Calculations on ZrCu2Ge (space group Fm-3m) with HSE yield a bulk modulus of 126 GPa.
Calculations on VRuO4 (space group Cmmm, no. 65) with HSE yield a bulk modulus of 280 GPa.
With GGA-PBEsol, we obtain for CsHgInI6 (space group P312, no. 149) a bulk modulus of 11 GPa.
Calculations on LuBiV2O8 (space group I-4m2, no. 119) with r²SCAN yield a bulk modulus of 137 GPa.
Calculations on HfWS2Te2 (space group P-6m2) with rVV10 yield a bulk modulus of 44 GPa.
With GGA-PBEsol, we obtain for Nb2PtAl3 (space group Cmmm, no. 65) a bulk modulus of 168 GPa.
Calculations on Mg2HgZn3Se6 (space group P3m1) with PET-OMat-S (machine-learned potential) yield a bulk modulus of 48 GPa.
Calculations on Cd4Al3GaAs4O4 (space group P1, no. 1) with MACE-MPA-0 (machine-learned potential) yield a bulk modulus of 72 GPa.
With SevenNet-l3i5 (machine-learned potential), we obtain for La2ZnGe (space group Fm-3m, no. 225) a bulk modulus of 58 GPa.
Calculations on SrLaPd6Au4 (space group Immm, no. 71) with GGA-PBEsol yield a bulk modulus of 133 GPa.
Calculations on V8Pt (space group I4/mmm, no. 139) with MACE-MPA-0 (machine-learned potential) yield a bulk modulus of 211 GPa.
Calculations on MgZn4S5 (space group I-4, no. 82) with GGA-PBEsol yield a bulk modulus of 74 GPa.
With HISS, we obtain for LaMgAg2In2 (space group P-3m1, no. 164) a bulk modulus of 62 GPa.
With PET-OMAD-S (machine-learned potential), we obtain for Ag3Au5 (space group Amm2) a bulk modulus of 140 GPa.
Calculations on La2CuAl3 (space group Cm, no. 8) with GGA-PBEsol yield a bulk modulus of 60 GPa.
Calculations on V5Sn (space group Cmmm) with PET-MAD-S 1.6 (machine-learned potential) yield a bulk modulus of 172 GPa.
With GGA-PBEsol, we obtain for Cs4CuAu2Ag (space group Pmm2) a bulk modulus of 13 GPa.
Calculations on Ge5SnS4Se2 (space group P-3m1) with GGA-PBEsol yield a bulk modulus of 68 GPa.
With SevenNet-l3i5+D3(BJ) (machine-learned potential), we obtain for Hf2Te2SeS7 (space group P1) a bulk modulus of 35 GPa.
Calculations on Nb3Ir5 (space group Amm2) with GGA-PBEsol yield a bulk modulus of 304 GPa.
With GGA-PBEsol, we obtain for Lu2AgP2O (space group C2/m, no. 12) a bulk modulus of 103 GPa.
Calculations on MgZn3Se4 (space group Pmm2, no. 25) with PET-OMat-S (machine-learned potential) yield a bulk modulus of 53 GPa.
Calculations on AuCu4In (space group F-43m, no. 216) with GGA-PBEsol yield a bulk modulus of 140 GPa.
Calculations on Ru3Al5 (space group P2/m, no. 10) with GGA-PBEsol yield a bulk modulus of 123 GPa.